Crystal & Space group & Method & Magnetic energy difference ΔE = E$_{other}$ − E$_{FM}$ (lowest-energy other order) [meV per magnetic atom] \\
\hline
triclinic Tc$_3$CrLaSr$_3$O$_{12}$ & P1 & r2SCAN+U & -240 \\
VFeBC & Cmcm & r²SCAN & 4 \\
trigonal RuMnLiBr$_6$ & P312 & r2SCAN+U+rVV10 & -1 \\
KMnO2 & No. 11 & r2SCAN+U+rVV10 & -46.7 \\
tetragonal Fe$_2$Ba$_2$O$_5$ & I-42m & r2SCAN+rVV10 & -333 \\
tetragonal CoBa$_2$O$_3$I & P4/nmm & r2SCAN+U+rVV10 & -166 \\
rhombohedral MnNaCl$_4$ & R-3 & r2SCAN+U & 18 \\
AgCo2SeCl3 & P2221 & r²SCAN & -50 \\
orthorhombic PtCo$_7$ & Fmm2 & r²SCAN & 130 \\
rhombohedral RuLa$_2$LiO$_6$ & R-3 & r2SCAN+rVV10 & -29 \\